Calculated properties

compound; symmetry; system; theory; result
Cu2NiRh; I-4m2, no. 119; (100) face, 7.3 Å film; PBEsol; surface energy 2.20 J/m2
ZnLaPO; P4/nmm, no. 129; (100) face, 6.0 Å film; r2SCAN+rVV10; surface energy 1.24 J/m2
Pt3TeSSe4; P3m1; neutral S vacancy, 36-atom cell, from the pure elements; rVV10; formation energy 1.42 eV
Sn5GeSi6C4; Fmm2; -; r2SCAN; "density of states within about 0.4 eV of the Fermi level 0.172 states/eV per atom; energy of mixing from Ge3Si3C2 and Sn3Si3C2 in the Pmm2 structure 32.08 meV/atom"
Ni2Co2Fe; I4mm, no. 107; gold substitutional on nickel (AuNi) (next to 4 Fe and 8 Ni), 10% Au; rev-vdW-DF2; "density of states within about 0.4 eV of the Fermi level 1.111 states/eV per atom; spin polarisation near the Fermi level -51.02 %; net spin moment of the cell 34.04 μB; largest spin moment on one atom 2.589 μB"
HgAg2GeS3Se; Cm, no. 8; (010) face, 11.9 Å film; HSE06; calculated smallest direct gap 1.822 eV
BiAs3Se6; P21/m; (010) surface, 7.7 Å film; HSE06; calculated smallest direct gap 1.257 eV
CaInGe; P63/mmc; Ta substituting for Ca (next to 6 Ge), 1 in 12; r2SCAN; "mean distance from the doped site to its 6 nearest neighbours 2.760 Å; change in volume per atom -0.503 %"